Calculations on wurtzite GaN co-doped with Mg (12.5% of cation sites) and Si (12.5% of cation sites) (no applied stress, one quasirandom Ga₃₆Mg₆Si₆N₄₈ supercell, single-domain homogeneous reversal by way of the h-BN-type structure) with GGA-PBEsol (remark: the same calculation in r2SCAN+rVV10 missed its lab check; real films switch at far lower fields) yield an intrinsic coercive field from the path's steepest slope (forward) of 40.4 MV/cm and an intrinsic coercive field from the path's steepest slope (backward) of 40.6 MV/cm.